DFT results

Crystal & Space group & Case & Functional & Remark & Result & measured \\
\hline
ilmenite CdSnO3 & R-3 & Sc substituting for Sn, 1 in 8 & DFT-HSE06 & - & calculated widest gap near the Fermi level 2.563 eV; calculated gap between filled and empty levels 0.000 eV; net spin moment of the cell 1 μB; largest spin moment on one atom 0.180 μB & undoped CdSnO3 (ilmenite, R-3): band gap 3.07 eV \\
(100)-oriented tetragonal SrRhCoSi2 surface & I-4m2 & d_slab = 4.0 Å & BLYP & - & density of states within about 0.2 eV of the Fermi level 0.753 states/eV per atom & - \\
(100)-oriented tetragonal KAg2PSe4 surface & I-42m & d_slab = 13.7 Å & MS0 & - & ionization potential 4.72 eV & - \\
orthorhombic La5Ir2Sb & Fmmm & neutral lanthanum vacancy (VLa) (3-fold site), 32-atom host supercell, chemical potentials taken from the elemental phases & PET-MAD-S 1.6 (machine-learned potential) & - & defect formation energy 1.55 eV & - \\
monoclinic CaGaAlS4 & C2/c & tin substitutional on gallium (SnGa), 1 out of 6 & DFT-r2SCAN & - & calculated widest gap near the Fermi level 0.764 eV; calculated gap between filled and empty levels 0.414 eV & - \\
cubic ScIrCoSn & F-43m & - & SevenNet-l3i5 (machine-learned potential) & without LO-TO splitting & top optical phonon 193 cm⁻¹ & - \\
(010)-oriented monoclinic TiSi3C4 surface & Cm & d_slab = 7.8 Å & r2SCAN+D3(BJ)-ATM & - & ionization potential 4.98 eV & - \\
GaAl5P4As2 & Cm & neutral As vacancy (next to 2 Al and 2 Ga), 36-atom cell & DFT (LDA) & doubtful & net spin moment of the cell 0.185 μB; largest spin moment on one atom 0.018 μB & - \\
Ba5Nb4O15 & P-3m1 & Mn substituting for Nb (3-fold site), 1 in 4 & N12-SX & doubtful: the cell isn't fully relaxed & calculated widest gap near the Fermi level 2.116 eV; calculated gap between filled and empty levels 2.116 eV; net spin moment of the cell 2 μB; largest spin moment on one atom 1.581 μB & undoped Ba5Nb4O15 (layered perovskite, P-3m1): band gap 3.85 eV \\
La2AuZnSi2 & P-6m2 & (11-20) surface, 4.3 Å film & DFT-r2SCAN & - & density of states within about 0.2 eV of the Fermi level 0.847 states/eV per atom & - \\
orthorhombic Ti6NbBi & Amm2 & lead substitutional on bismuth (PbBi), 1 out of 4 & TM & doubtful: it includes the strain energy of another functional's geometry & substitution energy 0.34 eV & - \\
(101)-oriented tetragonal Ti4NbGa3 surface & I4/mcm & d_slab = 6.7 Å & DFT-r2SCAN & - & net moment 0.39 μB per atom & - \\
khatyrkite (Al2Cu) & - & - & DFT (LDA) & - & density of states within about 0.4 eV of the Fermi level 0.336 states/eV per atom & - \\
monoclinic SnZnSeTe & Cm & neutral selenium vacancy (VSe), 36-atom host supercell, chemical potentials taken from the elemental phases & DFT-HSE06 & doubtful: it includes the strain energy of another functional's geometry & defect formation energy 1.88 eV & - \\
In4P3Sb & P1 & neutral P vacancy (site 1 of 3), 32-atom cell, from the pure elements & mBEEF & doubtful: it includes the strain energy of another functional's geometry & defect formation energy 2.74 eV & - \\
MoPtPd & Imm2 & - & DFT-HSE06 & doubtful: it includes the strain energy of another functional's geometry & energy of formation -0.29 eV per atom & - \\
(0001)-oriented hexagonal tin surface & P63/mmc & d_slab = 7.6 Å, hydrogen termination & DFT-r2SCAN & - & distance between the film's outermost nuclei other than H 4.614 Å; shortest distance between two atoms other than H 2.818 Å & - \\
Ho2Fe6BC3 & P-6m2 & - & PBEsol+DMFT & - & largest lasting moment of a d shell in the paramagnet 0.383 μB; largest instantaneous moment of a d shell 1.727 μB; mass enhancement of the quasiparticles 1.523 & - \\
tetragonal Zn2GeSiAs4 & I-4 & - & DFT-r2SCAN & - & bulk modulus 74 GPa & - \\
hexagonal Ba5Al6 & P-6m2 & - & DFT-HSE06 & - & density of states within about 0.4 eV of the Fermi level 0.564 states/eV per atom & - \\
cubic MnRu2As & Fm-3m & - & DFT-PBEsol & - & elastic constant C12 184.8 GPa; elastic constant C44 110.2 GPa; largest spin moment on one atom 3.317 μB; Poisson's ratio (Hill average) 0.318; longitudinal speed of sound in a polycrystal 6.035 km/s; transverse speed of sound in a polycrystal 3.119 km/s & - \\
hexagonal Cu6ZnAl & P-6m2 & neutral zinc-on-copper antisite defect (ZnCu) (site 2 of 2), 24-atom host supercell, chemical potentials taken from the elemental phases & BEEF-vdW & doubtful: it includes the strain energy of another functional's geometry & defect formation energy 0.20 eV & - \\
Hf2Pt3Ni3 & P63/mmc & - & SOGGA & - & density of states within about 0.4 eV of the Fermi level 0.205 states/eV per atom & - \\
TeI4 & P-1 & Se substituting for I (1-fold site), 1 in 24 & SOGGA & doubtful: it includes the strain energy of another functional's geometry & substitution energy 1.71 eV & - \\